Calculated properties

We ran r2SCAN on Fe3Te4 (No. 12) and found that its calculated band gap is 0.00 eV.
When Ac3GeTe2I (No. 98) is calculated with HSE06, the calculated band gap is 0.75 eV.
When MgBe2Cl6 (No. 43) is calculated with HSE06, the calculated band gap is 7.35 eV.
We ran r2SCAN+rVV10 on Ge7Si (No. 215) and found that its calculated band gap is 0.52 eV.
We ran r2SCAN on Co2Ga2GeSb (R3m) and found that its calculated band gap is 0.00 eV.
When Sr11P6O2 (No. 115) is calculated with HSE06, the calculated band gap is 1.60 eV.
When Ra2InSb2F (No. 115) is calculated with HSE06, the calculated band gap is 0.44 eV.
When Bi2SCl4 (No. 140) is calculated with HSE06, the calculated band gap is 1.71 eV.
We ran r2SCAN+rVV10 on MoS2 (No. 187) and found that its calculated band gap is 1.33 eV.
We ran r2SCAN on Sc6Hf8N15 (No. 87) and found that its calculated band gap is 0.00 eV.
When Ni3Be (No. 139) is calculated with r2SCAN, the calculated band gap is 0.00 eV.
When Hf2SnO5 (No. 14) is calculated with HSE06, the calculated band gap is 3.14 eV.
We ran HSE06 on Cu2CdSiTeS3 (No. 8) and found that its calculated band gap is 1.73 eV.
We ran HSE06 on Cu2CdSnTe3S (No. 8) and found that its calculated band gap is 0.73 eV.
We ran HSE06 on MgSO4 (I-4) and found that its calculated band gap is 7.48 eV.
We ran r2SCAN on RuAsP (No. 19) and found that its calculated band gap is 0.61 eV. When RuAsP (phase not stated) is measured, the band gap is 0.8 eV.